{"formula": "PbCaSr2Se4", "sg": "No. 10", "xc": "r2SCAN+rVV10", "convex hull distance ΔE_hull [meV per atom]": 21, "cohesive energy [eV atom⁻¹]": 4.43, "ρ [g/cc]": 5.28, "formation energy with SOC [eV atom⁻¹]": -1.896}
{"formula": "Cu2PdF8", "sg": "P21/c", "xc": "DFT-HSE06", "calculated VBM–CBM gap [eV]": 2.83}
{"formula": "RuCo3", "sg": "No. 194", "xc": "DFT-r2SCAN", "Co 3d orbital occupancy per atom": 7.7, "occupied Co 3d band centre relative to E_F [eV]": -2.55, "Ru 4d orbital occupancy per atom": 7.5, "occupied Ru 4d band centre relative to E_F [eV]": -2.76}
{"formula": "Rh3CoY4", "sg": "No. 123", "xc": "DFT-r2SCAN", "μ_0M [T]": 0.040, "spin polarization of the density of states at the Fermi level [%]": 21}